First-principles data

Task: estimate the HSE06 on r²SCAN geometries result for an O atom (bonded to 4 Zn; 2.96 Å from the defect) at an O vacancy (charge 0; the missing O was bonded to 2 In and 1 Zn; nearest metals In at 1.7 Å, Zn at 1.7 Å, In at 1.8 Å, Zn at 3.4 Å and Zn at 3.5 Å) in a-InZnO (In:Zn = 1:1) (remark: such values missed their lab check; a learned potential made the glass).
Answer: ¹⁷O quadrupolar coupling constant C_Q -1.14 MHz

Task: estimate the rev-vdW-DF2 result for Mo(CH2CHCH2)Cp(CO)2 adsorbed on Mo(110) precovered with 11.4 H per nm² (1.75 nm² cell) (remark: this method missed its lab check on clean surfaces; an adsorbed state may be short-lived; it may split as it lands).
Answer: change in E_ads with respect to the pristine surface (positive = less strongly bound) 1.79 eV

Task: estimate the r2SCAN meta-GGA result for Hf0.5Zr0.5O2 (polar orthorhombic Pca2₁) doped with Lu on 6.25% of the cation sublattice and charge-balanced by vacancies on 1.56% of O sites ((001) film, +2% biaxial strain, Hf15Zr15Lu2O63 SQS cell, single domain, axis 1 = long axis, axis 3 ∥ P (fluorite reference)) (remark: not checked against measurements).
Answer: piezoelectric modulus d33,f of a laterally clamped film along the surface normal -5.31 pm/V

Task: estimate the ωB97M-V//ωB97X-D3(BJ) result for the gas-phase dissociative ionization e⁻ + C5F10O → (CF3)2CFC(O)CF2⁺ + F + 2 e⁻ (parent molecule: perfluoro(3-methyl-2-butanone)).
Answer: 0 K thermochemical threshold energy 14.05 eV

Task: estimate the r²SCAN on HSE06 geometries result for a vacancy of O in monoclinic HfO2 (P21/c) (charge +1, spin 1/2, on the O site with 3 Hf at a mean 2.08 Å, about C1 symmetry, nucleus: O with 4 Hf at 2.11 to 2.29 Å, 6.03 Å from the atom with the most spin).
Answer: eQV_zz/h at the ¹⁷O nucleus -1.04 MHz and site spin magnetisation (Voronoi-cell integration) 0.011 electrons

Task: estimate the r2SCAN meta-GGA result for a single GeSe sheet adopting the SnS crystal structure (at +4% biaxial strain, in a form with the polar displacement turned along the zigzag axis, on the polar form's lattice) (remark: not checked against measurements).
Answer: energy measured from that of the polar phase 828.66 meV per 4-atom cell

Q: What does RPBE + defect scattering theory give for rhodium substituting for ruthenium (RhRu) in ruthenium aluminide (RuAl) (Pm-3m) (remark: not checked against measurements)?
A: The residual resistivity per atomic percent in the dilute limit is 0.714 μΩ cm per at.%.

Task: estimate the PBE0-D3(BJ) result for the gas-phase reaction SiH3(NEt2) + H2O → SiH3(OH) + HNEt2 (remark: not checked against measurements).
Answer: 298 K reaction enthalpy -37.8 kJ/mol and reaction entropy ΔS_r (298 K, 1 bar) 14 J/(mol K)

Task: estimate the scalar-relativistic CCSD(T) result for an isolated neutral Ag–Ba atom pair (lowest state identified, atoms colliding head-on, vs. initial relative kinetic energy) (remark: not checked against measurements).
Answer: minimum approach distance at an energy of 1 eV 2.243 Å, minimum approach distance at an energy of 3 eV 2.067 Å, minimum approach distance at an energy of 100 eV 1.234 Å, minimum approach distance at an energy of 300 eV 0.991 Å, minimum approach distance at an energy of 1000 eV 0.731 Å and minimum approach distance at an energy of 3000 eV 0.528 Å

Q: What does B3LYP-D4/C-PCM give for the second intermediate in the aqueous cleavage of the Si-Si bond of SiHF2-SiH3 (a cluster model of silicon) by HF2⁻ (3 further explicit waters, etchant at 1 mol/L, associative path; at this point: adduct)?
A: The distance between the central Si and the leaving Si is 2.400 Å.

Task: estimate the ωB97X-D3(BJ) result for gaseous Ti(NHMe)(OMe)3⁺ (doublet, cation of: trimethoxo(methylamido)titanium).
Answer: Ti–N separation 2.113 Å, centre-to-ligand Ti–O distance 1.742 Å, minimum bond angle θ(N–Ti–O) 103 deg, ∠(N–Ti–O)_max 105 deg, smallest oxygen–titanium–oxygen angle 114 deg and maximum O–Ti–O valence angle 115 deg

Q: What does harmonic transition-state theory on r²SCAN+rVV10//rev-vdW-DF2 give for the reaction Al(C2H5)(Cp)* → Al(Cp)* + C2H5* on Al/Ir-terminated IrAl(110) (remark: the same calculation in rev-vdW-DF2 missed its lab check on barriers; no saddle, as the path falls straight to the products)?
A: The base-10 logarithm of the forward reaction rate constant in s⁻¹ at 200 °C is -2.4, the base-10 logarithm of the forward reaction rate constant in s⁻¹ at 300 °C is 0.4, the base-10 logarithm of the forward reaction rate constant in s⁻¹ at 400 °C is 2.5 and the log10 of the reverse reaction rate per site in s⁻¹ at unit coverages and 300 °C is 3.7.

Task: estimate the r²SCAN+rVV10 result for one triplet O2 molecule in hydrogenated amorphous carbon with 36 atomic percent hydrogen (simulated as C96H54) (migration bottleneck of one amorphous cell, 21 C in the ring, nearest atom of the unperturbed glass 1.44 Å from the centre, shortest contact O···H = 1.94 Å, at the saddle point) (remark: the glass is a bond-switching model; the search can miss sites where the gas takes an electron or reacts).
Answer: highest harmonic vibrational wavenumber of the guest in the rigid glass 1480 cm^-1, harmonic wavenumber ν̃ of the 2nd highest guest mode in a rigid glass matrix 300 cm^-1, rigid-host harmonic frequency ω of guest mode 3 (in descending order of frequency) 200 cm^-1, 4th highest harmonic frequency from the guest-only partial Hessian 150 cm^-1 and 5th highest harmonic frequency from the guest-only partial Hessian 120 cm^-1

Task: estimate the HSE06 on r²SCAN geometries result for a Ga atom (neighbours O at 1.86, 1.87, 1.88 and 1.89 Å; nearest metal Ga at 3.12 Å; 2.38 Å from the defect) at interstitial H (charge 0; as unbonded H; nearest metals Ga at 2.4 Å, Ga at 2.7 Å, Ga at 2.8 Å, Ga at 2.9 Å and Ga at 3.0 Å) in a-Ga2O3 (remark: a learned potential made the glass; this form is never the stable one in HSE06).
Answer: s-like net spin within the atom's PAW radius -0.003 electrons, p-electron spin moment of the atom within its PAW sphere -0.002 electrons and l = 2 spin population in the atom's PAW augmentation sphere 0.004 electrons

Task: estimate the RPBE//rev-vdW-DF2 result for the reaction TiCpCl2* + AlH(CH3)2Cl* → Ti(CH3)CpCl2* + AlH(CH3)Cl* on Al-terminated Al3Ti(110) (remark: a much lower path may exist).
Answer: ΔE‡ from the separately adsorbed reactants 1.74 eV

Task: estimate the harmonic transition-state theory on rev-vdW-DF2 result for dissociation of adsorbed SiH2 into SiH* and H* on Si-terminated Mo5Si3(110) (remark: this method missed its lab check on barriers).
Answer: base-10 logarithm of the forward reaction rate constant in s⁻¹ at 200 °C 9.5, base-10 logarithm of the forward reaction rate constant in s⁻¹ at 300 °C 10.0, base-10 logarithm of the forward reaction rate constant in s⁻¹ at 400 °C 10.4 and log10 of the reverse reaction rate per site in s⁻¹ at unit coverages and 300 °C 7.5

Q: What does r²SCAN on r²SCAN+rVV10 geometries give for a surface Ir atom (bonded to 9 Ir, and to N of the adsorbate; 0.2 Å above the adsorbate-free surface's top heavy atom; one of 2 alike) beside intact adsorbed Ta(NMe2)5 on bare (111)-oriented iridium surface (adsorbed at an areal density of 0.98/nm²) (remark: partly dissociated, with a bond stretched by over 18%)?
A: The initial-state Bader charge of Ir (no core hole) is 0.10 e and the Bader atomic charge q(Ir) in the core-hole final state, hole charge counted is -0.06 e.

Q: What does LAK + Boltzmann transport with a constant mean free path give for CaCdGe (P-62m) (r2SCAN lattice parameters and atomic positions) (remark: not checked against measurements; its Fermi surface is small, so slight doping could change this greatly)?
A: The orbital MR (B ⊥ I, Bλ = 100 T nm, three-axis average) is 8.5 %, the orbital MR (B ⊥ I, Bλ = 1000 T nm, three-axis average) is 450 %, the longitudinal orbital magnetoresistance Δρ/ρ at Bℓ = 100 T nm, averaged over three axes is 2.6 % and the longitudinal orbital magnetoresistance Δρ/ρ at Bℓ = 1000 T nm, averaged over three axes is 21 %.

Task: estimate the r²SCAN+rVV10 result for the reaction aniline → C6H6N* + H* (by C-H scission) on Ru (10-10), bare (0.92 nm² supercell) (remark: r2SCAN+rVV10's magnetism here may be an artefact).
Answer: q_B(reacting C, TS) from Bader charge analysis -0.21 e and q_B(reacting H, TS) from Bader charge analysis -0.07 e

Task: estimate the ωB97X-D3(BJ) result for gaseous CCl (name: chloromethylidyne radical).
Answer: Hirshfeld charge on C -0.09 e, Hirshfeld charge on Cl 0.09 e, spin population (Hirshfeld) of the carbon atom 0.80 and spin population (Hirshfeld) of the chlorine atom 0.20

Task: estimate the ωB97M-V//r²SCAN+rVV10 result for (cyclopentadienyl)tris(dimethylamido)hafnium adsorbed on a full inhibitor layer of pivalic acid (bound by tBuCOOH + NH2* → C5H9O2* + NH3; 3.4 per nm²), less one molecule per cell, on amorphous Si3N4 with 4.3 NH2 and 4.3 NH per nm² (1.16 nm² cell) (remark: not checked against measurements; one patch of a glass that a learned potential made; the slab has a lower form).
Answer: adsorption energy of the intact molecule, negative when bound -0.92 eV

Q: What does r2SCAN meta-GGA give for manganese at the Σ5 [001](210) symmetrical tilt grain boundary in fcc copper (solute coverage of 1.17 nm⁻²) (remark: this method missed its lab check)?
A: The segregation energy at the most favorable segregation site, referenced to the lowest-energy bulk Cu site (negative means segregation is favorable) is -0.30 eV.

Q: What does transition-state theory on PBE0-D3(BJ) give for the gas-phase reaction Sn(OtBu)4 + H2O → Sn(OH)(OtBu)3 + tBuOH (remark: not checked against measurements; the saddle lies below the separated products; the barrier from the reactants' complex may be much higher)?
A: The log10(k′/s⁻¹), with k′ the pseudo-first-order rate constant at 100 Pa co-reactant and 200 °C is 1.3, the log10(k′/s⁻¹), with k′ the pseudo-first-order rate constant at 100 Pa co-reactant and 300 °C is 1.5 and the log10(k′/s⁻¹), with k′ the pseudo-first-order rate constant at 100 Pa co-reactant and 400 °C is 1.6.

Q: What does PBEsol ΔSCF on r²SCAN geometries give for phosphorus substituting for silicon adjacent to phosphorus substituting for germanium (PSi–PGe) in zincblende SiGe (an ordered alloy, charge 0, atom: P with 3 Si at 2.24 to 2.26 Å, part of the defect) (remark: such values missed their lab check, which had only other elements; one k-point can split like atoms by about 0.3 eV)?
A: The P 2p binding energy minus that of phosphorus substituting for germanium in charge state +1 is -1.46 eV.

Q: What does r²SCAN+rVV10 give for the band of the wag of H bonded to two Si (mixed with the rock of SiH2 bonded to Ge and Si; wag of SiH2 bonded to Si; one mode per cell) at the reacting site after the step Si2H6(g) → Si2H5* + H* (at the two atoms of one dimer (bare Si and bare Ge)) on pristine Si(001)(2×1) (cell area 2.4 nm²) (remark: the product may have lower forms)?
A: The ω_harm is 481 cm^-1 and the harmonic freq. (deuterated, H → D) is 366 cm^-1.

Task: estimate the PBE0-D3(BJ) result for the gas-phase reaction SnMe3(acac) → SnMe2(acac) + Me (acac: acetylacetonato).
Answer: interatomic distance from tin to the carbon atom of the leaving ligand in the reactant 2.159 Å, total Wiberg-Mayer bond order to the leaving ligand 0.81, k_rel (relaxed force constant) of the bond undergoing dissociation 201 N/m, q_Bader(LG), reactant (LG = leaving group) -0.42 e and electronic bond dissociation energy without fragment relaxation 325 kJ/mol

Q: What does DD-RSH-CAM give for gold substituting for zirconium (AuZr) in baddeleyite (zirconia)?
A: The zero-phonon line energy E_ZPL for capture of a hole by the defect with charge -2 is 3.73 eV, the Franck–Condon relaxation energy on hole trapping by the -2 charge state is 1.39 eV, the average vibrational quantum for hole capture by a center of charge -2 is 65 meV, the lower limit of the Huang-Rhys parameter for hole capture at q = -2 is 21.3, the classical barrier height E_b for nonradiative h⁺ capture at q = -2 is 0.98 eV and the PL peak position for radiative hole capture by the -2 charge state is 2.34 eV.

Q: What does r²SCAN+rVV10 give for wurtzite Al0.75Sc0.25N containing 8.33 at.% yttrium relative to total cations ((0001) film, equibiaxial strain -1%, one SQS realization, cell contents Al32Sc12Y4N48)?
A: The effective coordination number of aluminum is 4.0, the mean bond length of aluminum atoms is 1.903 Å, the effective coordination number of yttrium is 4.0, the mean bond length of yttrium atoms is 2.195 Å, the effective coordination number of scandium is 4.0 and the mean bond length of scandium atoms is 2.077 Å.

Q: What does r²SCAN-D4//PBE0-D3(BJ) give for the gas-phase reaction LaEt3 → LaHEt2 + C2H4 (remark: not checked against measurements)?
A: The 298 K reaction enthalpy is 129.4 kJ/mol.

Task: estimate the transition-state theory on r²SCAN+rVV10 result for B2H6 adsorbed on methylated a-SiO2 (SiOCH model) with 2.8 Si-CH3 and 1.4 OH per nm² (1.45 nm² supercell) (remark: not checked against measurements; one patch of a glass that a learned potential made; the slab may have a lower form).
Answer: Arrhenius desorption activation energy of the intact molecule at 250 °C 0.28 eV, log10 of the attempt frequency for molecular desorption in s⁻¹ at 250 °C 14.8, log10 of the molecular desorption rate constant in s⁻¹ at 150 °C 11.4, log10 of the molecular desorption rate constant in s⁻¹ at 250 °C 12.0, log10 of the molecular desorption rate constant in s⁻¹ at 350 °C 12.5 and log10 of the molecular desorption rate constant in s⁻¹ at 450 °C 12.7

Q: What does r²SCAN-D4//ωB97X-D3(BJ) give for the gas-phase dissociative electron attachment e⁻ + BHEt → BH⁻ + C2H5 (remark: not checked against measurements)?
A: The 0 K thermochemical threshold energy is 3.20 eV.

Task: estimate the rev-vdW-DF2 result for Cr on Mo's site beside a vacancy of Se in free-standing monolayer 2H-MoSe2 (remark: its spin or shape changed in this method; such values missed their lab check).
Answer: trap level E_t − E_v (+1/0) -0.10 eV, donor ionization energy (+1/0) 1.59 eV, position of the +1/0 defect transition level relative to E_vac -5.63 eV, acceptor ionization energy (0/-1) 0.66 eV, trap depth E_c − E_t (0/-1) 0.83 eV and position of the 0/-1 defect transition level relative to E_vac -4.87 eV